Relaxed structures from a DFT study of an O vacancy near the interface of SiO2 on the polar faces of 4H-SiC (model 4)

They can include metastable forms and reference structures, such as a clean host or a free molecule. Learned potentials proposed many of the starting structures, and made any amorphous part.

A reaction's end (C92H9O61Si118, net moment 1 μB), relaxed in HSE06:
280
Lattice="11.0972 0 0 -0.4268 11.089 0 -0.2095 -0.4619 25.8273" pbc="T T T"
C 10.175 9.219 0.589
C 1.625 0.386 0.731
C 9.722 1.122 0.735
C 6.702 1.917 0.697
C 0.75 3.326 0.728
C 8.875 4.126 0.659
C 7.151 9.959 0.673
C 3.758 2.57 0.845
C 5.921 4.717 0.834
C 2.934 5.531 0.801
C -0.056 6.275 0.795
C 8.033 7.027 0.808
C 5.052 7.733 0.837
C 2.158 8.562 0.778
C 4.158 10.66 0.751
Si 6.298 0.147 1.257
Si 8.441 2.374 1.308
Si 1.668 6.787 1.327
Si 9.754 7.517 1.335
Si 0.781 9.743 1.331
Si 8.892 10.46 1.275
Si 3.332 0.836 1.388
Si 0.337 1.604 1.36
Si 2.469 3.812 1.37
Si 10.584 4.565 1.362
Si 7.622 5.303 1.403
Si 4.637 6.002 1.378
Si 6.755 8.236 1.391
Si 5.435 3.054 1.53
Si 3.823 8.967 1.525
C 6.345 0.122 3.194
C 0.359 1.593 3.245
C 8.468 2.346 3.218
C 1.661 6.785 3.234
C 9.761 7.519 3.235
C 0.788 9.719 3.228
C 8.902 10.457 3.192
C 3.35 0.839 3.274
C 2.488 3.805 3.265
C 10.601 4.55 3.25
C 7.627 5.289 3.283
C 4.656 6.01 3.274
C 6.773 8.251 3.272
C 5.475 3.053 3.36
C 3.805 8.979 3.357
Si 9.747 1.099 3.845
Si 1.639 0.356 3.872
Si 6.779 1.826 3.887
Si 3.757 2.566 3.915
Si 0.782 3.317 3.876
Si 8.905 4.054 3.883
Si 5.926 4.791 3.918
Si 2.932 5.535 3.87
Si -0.054 6.284 3.855
Si 8.06 7.02 3.882
Si 5.084 7.735 3.917
Si 2.072 8.493 3.89
Si 10.178 9.235 3.857
Si 7.197 9.98 3.851
Si 4.227 10.72 3.895
C 9.758 1.095 5.742
C -0.051 6.273 5.744
C 10.188 9.235 5.745
C 7.205 9.976 5.747
C 1.651 0.356 5.756
C 6.787 1.827 5.773
C 3.782 2.567 5.785
C 0.793 3.31 5.757
C 8.913 4.045 5.765
C 5.933 4.789 5.788
C 2.937 5.532 5.753
C 8.061 7.011 5.765
C 5.081 7.744 5.787
C 2.078 8.493 5.766
C 4.23 10.715 5.774
Si 8.063 0.6 6.4
Si 5.079 1.341 6.41
Si 2.074 2.084 6.394
Si 10.19 2.814 6.396
Si 7.214 3.552 6.407
Si 4.219 4.296 6.389
Si 1.228 5.036 6.373
Si 9.342 5.772 6.383
Si 6.356 6.513 6.406
Si 3.365 7.255 6.388
Si 0.37 7.998 6.381
Si 8.483 8.741 6.38
Si 5.507 9.477 6.401
Si 2.515 10.22 6.387
Si 10.614 10.959 6.38
C -0.044 -0.126 8.271
C 8.07 0.599 8.293
C 5.089 1.334 8.3
C 2.087 2.091 8.276
C 10.2 2.81 8.296
C 7.224 3.55 8.3
C 4.232 4.287 8.265
C 1.238 5.032 8.254
C 9.345 5.765 8.27
C 6.351 6.508 8.285
C 3.373 7.25 8.27
C 0.378 7.995 8.269
C 8.489 8.735 8.269
C 5.514 9.474 8.296
C 2.525 10.218 8.274
Si 1.672 0.369 8.884
Si 9.77 1.087 8.929
Si 6.796 1.83 8.931
Si 3.802 2.567 8.89
Si 0.809 3.321 8.91
Si 8.933 4.046 8.929
Si 5.933 4.777 8.902
Si 2.95 5.513 8.87
Si -0.041 6.256 8.873
Si 8.06 7 8.878
Si 5.076 7.748 8.905
Si 2.097 8.486 8.879
Si 10.197 9.239 8.879
Si 7.225 9.967 8.921
Si 4.229 10.697 8.927
C 2.961 5.495 10.733
C -0.03 6.251 10.742
C 8.062 6.993 10.742
C 1.687 0.379 10.752
C 9.772 1.083 10.831
C 6.803 1.83 10.824
C 3.814 2.558 10.76
C 0.815 3.327 10.805
C 8.945 4.047 10.834
C 5.934 4.766 10.782
C 5.08 7.745 10.794
C 2.104 8.479 10.751
C 10.213 9.24 10.751
C 7.237 9.967 10.816
C 4.235 10.686 10.829
Si 1.689 6.733 11.329
Si 9.786 7.497 11.304
Si 0.838 9.741 11.339
Si 3.394 0.861 11.426
Si 0.394 1.593 11.399
Si 5.493 3.04 11.432
Si 2.547 3.77 11.405
Si 7.635 5.271 11.405
Si 4.65 6.006 11.374
Si 6.804 8.234 11.397
Si 6.377 0.104 11.452
Si 8.505 2.328 11.485
Si 10.651 4.568 11.485
Si 3.784 8.955 11.459
Si 8.951 10.434 11.485
C 9.786 7.491 13.118
C 4.637 6.003 13.24
C 1.73 6.676 13.164
C 0.891 9.789 13.178
C 6.39 0.099 13.338
C 3.445 1.011 13.35
C 0.388 1.597 13.255
C 5.336 2.986 13.346
C 2.672 3.644 13.309
C 7.6 5.254 13.29
C 6.824 8.227 13.277
C 8.489 2.338 13.417
C 3.768 8.943 13.421
C 10.686 4.592 13.485
C 8.983 10.402 13.474
C 3.814 2.554 13.767
Si 2.965 5.448 13.845
Si 8.137 6.997 13.799
Si 1.707 0.405 13.858
Si 5.843 4.746 13.877
Si 0.037 6.463 13.907
Si 5.134 7.683 13.878
Si 1.938 8.404 13.894
Si 10.393 9.087 13.899
Si 4.243 10.711 13.947
Si 9.819 1.087 13.977
Si 6.749 1.83 14.001
Si 0.895 3.266 13.951
Si 8.901 4.097 14.011
Si 7.218 9.93 13.967
H 3.799 2.572 14.858
C 0.419 7.997 15.114
O 8.484 6.961 15.408
O 1.532 0.432 15.507
O 5.663 4.848 15.511
O 2.825 5.469 15.475
O 5.455 7.452 15.479
O 10.088 1.17 15.61
O 6.863 1.861 15.641
O 0.902 2.996 15.594
O 8.663 4.34 15.637
O 6.976 9.901 15.593
O 4.37 10.542 15.577
Si 0.492 1.515 16.162
H 0.419 8.06 16.195
Si 8.508 5.737 16.472
Si 5.649 6.171 16.464
Si 5.631 10.067 16.508
Si 2.926 5.527 17.079
Si 6.625 1.712 17.232
O 7.079 5.994 17.256
H 5.352 8.907 17.34
O 9.824 5.76 17.402
O 4.337 6.303 17.421
O 1.488 6.127 17.539
O 6.26 0.18 17.562
O 5.359 2.635 17.594
O 0.572 1.44 17.756
O 3.212 4.131 17.825
O 7.889 1.987 18.211
Si 0.019 6.23 18.236
Si 4.4 3.389 18.637
O -0.289 7.791 18.555
O 10.482 10.39 19.128
Si 0.174 0.891 19.218
O 3.562 2.391 19.547
O 5.396 4.282 19.578
O 0.087 5.272 19.562
Si -0.026 8.973 19.622
Si 4.368 9.72 19.641
O 10.016 1.764 19.748
Si 8.403 1.946 19.756
O 1.568 9.074 19.848
O 5.919 9.925 19.988
O 3.912 -0.087 20.064
O 1.436 1.023 20.218
Si 3.025 1.188 20.435
O 7.875 3.365 20.367
O 2.201 6.562 20.36
O 3.957 8.485 20.642
O 7.855 0.758 20.724
Si 6.401 3.901 20.804
Si 1.059 5.497 20.819
Si 2.421 8.1 20.823
O 8.229 9.315 20.945
O 10.521 8.473 21.06
Si 7.001 10.333 21.084
O 1.834 4.228 21.467
O 5.721 2.637 21.553
O 8.524 6.781 21.731
O 6.519 5.159 21.809
Si 9.109 8.285 21.801
O 3.33 1.525 21.992
O 0.293 6.155 22.085
O 1.914 8.269 22.355
Si 4.531 2.403 22.599
O 6.486 10.055 22.601
Si 7.437 6.112 22.732
O 3.952 3.86 23.004
Si 2.469 4.453 22.96
Si 1.225 7.021 23.12
O 2.467 6.01 23.433
O 6.576 7.369 23.374
O 9.139 8.603 23.403
Si 6.192 8.934 23.739
O 5.174 1.681 23.901
O 8.179 5.18 23.874
O 4.588 9.027 23.972
O 0.831 1.373 24.146
O 7.681 2.551 24.072
O 10.15 3.376 24.112
O 1.603 3.77 24.106
O -0.023 10.006 24.103
O 2.933 -0.325 24.167
O 0.175 7.409 24.271
Si 8.65 3.766 24.588
Si 10.29 8.684 24.555
Si 1.427 -0.012 24.704
Si 0.463 2.838 24.708
Si 6.292 2.312 24.887
Si 3.415 9.626 24.893
O 6.996 9.439 25.059
O 2.382 8.349 25.227
O 5.797 3.87 25.261
H 9.525 0.67 25.464
H 2.759 5.082 25.54
H -0.277 5.796 25.531
H 7.79 6.548 25.545
H 3.621 2.114 25.581
H 4.783 7.278 25.572

A reaction's end (C92H8O61Si118), relaxed in HSE06:
279
Lattice="11.0972 0 0 -0.4268 11.089 0 -0.2095 -0.4619 25.8273" pbc="T T T"
C 10.238 9.214 0.545
C 1.658 0.402 0.733
C 9.748 1.131 0.732
C 6.716 1.922 0.707
C 0.772 3.34 0.729
C 8.892 4.126 0.662
C 7.185 9.967 0.659
C 5.929 4.717 0.824
C 2.955 5.538 0.801
C -0.028 6.29 0.77
C 8.057 7.034 0.805
C 5.078 7.739 0.85
C 2.197 8.567 0.785
C 4.191 10.669 0.77
C 3.778 2.579 0.856
Si 8.931 10.46 1.249
Si 6.329 0.154 1.269
Si 8.457 2.377 1.313
Si 1.692 6.796 1.329
Si 9.782 7.528 1.316
Si 0.817 9.751 1.325
Si 3.36 0.846 1.402
Si 0.36 1.616 1.361
Si 2.488 3.823 1.38
Si 10.602 4.579 1.354
Si 7.634 5.308 1.391
Si 4.655 6.008 1.385
Si 6.781 8.246 1.389
Si 5.454 3.061 1.541
Si 3.852 8.975 1.542
C 6.36 0.131 3.208
C 0.371 1.604 3.249
C 8.477 2.354 3.226
C 10.609 4.564 3.249
C 1.67 6.795 3.239
C 9.773 7.53 3.226
C 0.802 9.73 3.229
C 8.919 10.463 3.182
C 3.362 0.85 3.288
C 2.497 3.817 3.276
C 7.631 5.298 3.279
C 4.663 6.021 3.285
C 6.784 8.263 3.275
C 5.485 3.063 3.372
C 3.817 8.99 3.373
Si 9.756 1.106 3.848
Si 1.648 0.366 3.881
Si 6.788 1.835 3.9
Si 3.765 2.577 3.929
Si 0.788 3.33 3.883
Si 8.91 4.066 3.886
Si 5.932 4.802 3.929
Si 2.939 5.547 3.882
Si -0.047 6.297 3.86
Si 8.069 7.03 3.882
Si 5.095 7.746 3.929
Si 2.082 8.504 3.9
Si 10.19 9.244 3.858
Si 7.212 9.99 3.857
Si 4.239 10.73 3.911
C 1.648 0.367 5.769
C 9.754 1.104 5.751
C 6.784 1.838 5.789
C 3.779 2.579 5.8
C 0.788 3.323 5.767
C 8.909 4.058 5.774
C 5.93 4.802 5.802
C 2.933 5.546 5.768
C -0.056 6.287 5.754
C 8.059 7.023 5.772
C 5.08 7.757 5.802
C 2.074 8.505 5.78
C 10.185 9.246 5.753
C 7.205 9.988 5.758
C 4.228 10.727 5.792
Si 8.059 0.611 6.416
Si 5.074 1.354 6.428
Si 2.067 2.097 6.407
Si 10.183 2.825 6.407
Si 7.208 3.564 6.423
Si 4.213 4.31 6.404
Si 1.221 5.05 6.386
Si 9.336 5.786 6.396
Si 6.352 6.526 6.422
Si 3.361 7.269 6.405
Si 0.365 8.012 6.397
Si 8.479 8.753 6.394
Si 5.504 9.49 6.419
Si 2.511 10.232 6.405
Si 10.609 10.969 6.393
C -0.061 -0.114 8.288
C 8.052 0.61 8.315
C 5.072 1.347 8.321
C 2.069 2.104 8.291
C 10.181 2.821 8.311
C 7.206 3.563 8.32
C 4.214 4.302 8.283
C 1.219 5.047 8.271
C 9.326 5.782 8.288
C 6.335 6.524 8.305
C 3.357 7.266 8.291
C 0.361 8.012 8.291
C 8.471 8.751 8.29
C 5.498 9.489 8.32
C 2.51 10.232 8.296
Si 1.653 0.382 8.904
Si 3.784 2.582 8.908
Si 0.789 3.335 8.925
Si 8.914 4.06 8.944
Si 5.913 4.792 8.921
Si 2.931 5.529 8.89
Si -0.061 6.272 8.894
Si 8.039 7.018 8.903
Si 5.058 7.764 8.932
Si 2.079 8.502 8.904
Si 10.176 9.255 8.906
Si 9.751 1.096 8.951
Si 6.776 1.841 8.956
Si 7.205 9.981 8.953
Si 4.212 10.712 8.953
C 1.657 0.394 10.774
C 3.785 2.573 10.778
C 0.785 3.341 10.822
C 8.916 4.064 10.847
C 5.903 4.785 10.803
C 2.932 5.513 10.756
C -0.059 6.27 10.766
C 8.028 7.016 10.772
C 5.05 7.766 10.828
C 2.075 8.496 10.781
C 10.176 9.259 10.785
C 9.74 1.09 10.858
C 6.772 1.84 10.855
C 7.201 9.982 10.859
C 4.206 10.704 10.862
Si 9.754 7.514 11.334
Si 0.36 1.607 11.42
Si 2.517 3.786 11.421
Si 7.605 5.288 11.42
Si 4.618 6.028 11.403
Si 1.659 6.749 11.358
Si 6.767 8.255 11.45
Si 0.802 9.757 11.367
Si 6.342 0.116 11.506
Si 3.362 0.878 11.452
Si 8.477 2.344 11.499
Si 5.462 3.058 11.453
Si 10.62 4.584 11.503
Si 3.752 8.976 11.497
Si 8.904 10.445 11.538
C 9.743 7.511 13.149
C 1.692 6.692 13.198
C 0.84 9.806 13.207
C 0.341 1.612 13.276
C 2.633 3.66 13.321
C 7.563 5.274 13.3
C 4.595 6.031 13.273
C 6.768 8.245 13.346
C 6.332 0.115 13.414
C 3.398 1.034 13.374
C 8.454 2.356 13.419
C 5.298 3.009 13.368
C 10.645 4.61 13.505
C 3.722 8.972 13.471
C 8.907 10.41 13.572
C 3.771 2.576 13.787
Si 8.093 7.013 13.826
Si 1.659 0.424 13.878
Si 5.808 4.773 13.889
Si 2.928 5.456 13.876
Si -0.005 6.48 13.934
Si 5.076 7.709 13.943
Si 1.89 8.423 13.928
Si 10.343 9.105 13.945
Si 9.771 1.108 14.01
Si 6.719 1.86 14.014
Si 0.855 3.284 13.965
Si 8.857 4.112 14.02
Si 4.174 10.743 14.018
Si 7.113 9.935 14.118
H 3.754 2.599 14.878
C 0.375 8.012 15.147
O 8.426 6.971 15.436
O 1.479 0.448 15.524
O 5.642 4.901 15.517
O 2.812 5.425 15.507
O 10.043 1.222 15.64
O 6.907 1.925 15.64
O 0.878 3.022 15.608
O 8.586 4.345 15.641
O 5.336 7.512 15.569
O 6.709 9.858 15.745
O 4.2 10.607 15.668
Si 0.455 1.546 16.178
H 0.38 8.067 16.228
Si 8.435 5.735 16.487
Si 5.588 6.196 16.501
Si 5.382 10.163 16.718
Si 2.876 5.497 17.115
Si 6.704 1.859 17.233
O 7.021 6.018 17.288
O 9.757 5.717 17.399
O 1.414 6.1 17.502
O 4.282 6.278 17.464
O 6.202 0.378 17.593
O 5.513 2.887 17.574
O 0.547 1.473 17.765
O 3.185 4.122 17.909
O 8.005 2.023 18.195
Si -0.048 6.19 18.222
O -0.406 7.731 18.584
Si 4.459 3.439 18.657
Si 4.62 9.641 19.053
O 10.493 10.368 19.099
Si 0.233 0.856 19.219
O 3.97 -0.272 19.432
O 3.747 2.279 19.474
O 0.056 5.209 19.524
Si -0.033 8.94 19.59
O 5.388 4.31 19.682
O 1.569 8.973 19.652
O 10.087 1.719 19.822
Si 8.469 1.929 19.762
O 4.016 8.31 19.808
O 5.982 9.845 19.887
O 1.597 0.906 20.096
O 2.285 6.423 20.132
Si 3.221 0.949 20.171
O 7.903 3.334 20.384
Si 2.581 7.993 20.443
O 7.864 0.709 20.657
Si 1.113 5.447 20.707
Si 6.439 3.886 20.855
O 8.265 9.265 20.925
Si 7.022 10.276 21.011
O -0.501 8.533 21.087
O 1.803 4.155 21.397
O 5.784 2.626 21.615
O 3.66 1.074 21.74
O 8.613 6.761 21.749
O 6.583 5.15 21.849
Si 9.178 8.277 21.799
O 0.439 6.228 21.951
O 2.267 8.194 22.046
Si 4.555 2.163 22.526
O 6.492 10.014 22.531
Si 7.514 6.106 22.749
Si 2.424 4.387 22.895
Si 1.451 7.074 22.92
O 3.741 3.491 22.969
O 2.629 5.97 23.252
O 6.651 7.369 23.38
O 9.215 8.594 23.401
Si 6.242 8.935 23.722
O 5.197 1.562 23.898
O 8.245 5.167 23.894
O 4.642 9.018 23.982
O 1.064 1.475 24.138
O 7.649 2.553 24.074
O 10.118 3.227 24.119
O 1.434 3.989 24.084
O 0.41 7.555 24.071
O -0.029 10.128 24.096
O 2.98 -0.356 24.169
Si 10.418 8.711 24.491
Si 8.655 3.728 24.595
Si 1.495 0.032 24.706
Si 0.486 2.87 24.709
Si 6.264 2.286 24.88
Si 3.479 9.624 24.911
O 7.029 9.474 25.04
O 2.475 8.333 25.248
O 5.743 3.842 25.252
H 9.549 0.69 25.461
H 2.776 5.084 25.538
H -0.227 5.819 25.502
H 7.806 6.562 25.542
H 3.636 2.128 25.591
H 4.801 7.287 25.586
